monoclinic ZrO2 [P21/c], Fe on Zr's site, charge -1, spin 5/2, about C1 symmetry, nucleus: Fe with 6 O at 1.96 to 2.34 Å, part of the defect and with the most spin by DD-PBE0 on HSE06 geometries (remark: transition-metal guests' couplings missed their lab check; the orbital term is left out, and may be large) -> ⁵⁷Fe isotropic HFC constant -20.5 MHz, axial component T of the ⁵⁷Fe hyperfine tensor (A∥ = a$_{iso}$ + 2T) 0.10 MHz
β-Si$_3$N$_4$ [P6$_3$/m], iron in an interstitial position, charge -2, spin 1, about Cs symmetry, nucleus: Fe with 4 Si at 2.29 to 2.42 Å and 3 N at 2.37 to 2.45 Å, part of the defect and with the most spin by hybrid DFT (HSE06) (remark: transition-metal guests' couplings missed their lab check; the orbital term is left out, and may be large) -> ⁵⁷Fe isotropic HFC constant 23.7 MHz, axial component T of the ⁵⁷Fe hyperfine tensor (A∥ = a$_{iso}$ + 2T) 2.05 MHz
diamond cubic Si, iron on a lattice site, charge +1, spin 3/2, about Cs symmetry, nucleus: Fe with 4 Si at 2.36 to 2.43 Å, part of the defect and with the most spin by DD-PBE0 on HSE06 geometries (remark: transition-metal guests' couplings missed their lab check; not fully relaxed; may be spin-contaminated; not a gapped ground state in this method; sensitive to the k-mesh; the orbital term is left out, and may be large) -> ⁵⁷Fe isotropic HFC constant -3.58 MHz, axial component T of the ⁵⁷Fe hyperfine tensor (A∥ = a$_{iso}$ + 2T) 5.63 MHz
alpha-quartz SiO2 [P3221], interstitial Fe, charge +2, spin 2, about C1 symmetry, nucleus: Fe with 5 O at 2.00 to 2.31 Å, part of the defect and with the most spin by DD-PBE0 on HSE06 geometries (remark: transition-metal guests' couplings missed their lab check; the orbital term is left out, and may be large) -> ⁵⁷Fe isotropic HFC constant -19.1 MHz, axial component T of the ⁵⁷Fe hyperfine tensor (A∥ = a$_{iso}$ + 2T) 5.92 MHz
4H-SiC, iron in an interstitial position, 4H polytype, charge +1, spin 3/2, about C3v symmetry, nucleus: Fe with 6 C at 2.08 to 2.37 Å and 6 Si at 2.15 to 2.48 Å, part of the defect and with the most spin by DD-PBE0 on HSE06 geometries (remark: transition-metal guests' couplings missed their lab check; the orbital term is left out, and may be large) -> ⁵⁷Fe isotropic HFC constant -14.7 MHz, axial component T of the ⁵⁷Fe hyperfine tensor (A∥ = a$_{iso}$ + 2T) 3.31 MHz
monoclinic HfO$_2$ [P2$_1$/c], iron dopant on a hafnium site, charge -1, spin 5/2, about C1 symmetry, nucleus: Fe with 6 O at 1.96 to 2.30 Å, part of the defect and with the most spin by PBEsol on HSE06 geometries (remark: transition-metal guests' couplings missed their lab check; the orbital term is left out, and may be large) -> ⁵⁷Fe isotropic HFC constant -16.7 MHz, axial component T of the ⁵⁷Fe hyperfine tensor (A∥ = a$_{iso}$ + 2T) 0.08 MHz
sinoite (Si$_2$N$_2$O), iron dopant on a silicon site, charge +1, spin 3/2, about C1 symmetry, nucleus: Fe with 1 O at 1.74 Å and 3 N at 1.79 to 1.80 Å, part of the defect and with the most spin by hybrid DFT (HSE06) (remark: transition-metal guests' couplings missed their lab check; the ground state is unsure; the orbital term is left out, and may be large) -> ⁵⁷Fe isotropic HFC constant -13.6 MHz, axial component T of the ⁵⁷Fe hyperfine tensor (A∥ = a$_{iso}$ + 2T) -1.86 MHz
hexagonal GaN, iron dopant on a gallium site, charge -1, spin 2, about Cs symmetry, nucleus: Fe with 4 N at 2.03 to 2.06 Å, part of the defect and with the most spin by r2SCAN on HSE06 geometries (remark: transition-metal guests' couplings missed their lab check; the orbital term is left out, and may be large) -> ⁵⁷Fe isotropic HFC constant -10.4 MHz, axial component T of the ⁵⁷Fe hyperfine tensor (A∥ = a$_{iso}$ + 2T) 5.28 MHz
HfZrO$_4$ [Pc], iron dopant on a hafnium site, polar orthorhombic phase, Hf and Zr in alternate (001) planes, charge -1, spin 5/2, about C1 symmetry, nucleus: Fe with 6 O at 1.97 to 2.23 Å, part of the defect and with the most spin by r2SCAN on HSE06 geometries (remark: transition-metal guests' couplings missed their lab check; the orbital term is left out, and may be large) -> ⁵⁷Fe isotropic HFC constant -16.5 MHz, axial component T of the ⁵⁷Fe hyperfine tensor (A∥ = a$_{iso}$ + 2T) -0.10 MHz
bixbyite In$_2$O$_3$ [Ia$\bar{3}$], iron dopant on an indium site, charge 0, spin 5/2, on the In site with 6 O at a mean 2.19 Å, about C2 symmetry, nucleus: Fe with 6 O at 2.02 to 2.16 Å, part of the defect and with the most spin by r2SCAN on HSE06 geometries (remark: transition-metal guests' couplings missed their lab check; the orbital term is left out, and may be large) -> ⁵⁷Fe isotropic HFC constant -16.4 MHz, axial component T of the ⁵⁷Fe hyperfine tensor (A∥ = a$_{iso}$ + 2T) -0.01 MHz